According to DFT (r2SCAN), Al4PAs2Sb [P-42m] has a m<sub>e</sub>* of 0.22 m_0.
According to DFT (r2SCAN), Ag2MgI4 [P-42m] has a m<sub>e</sub>* of 0.27 m_0.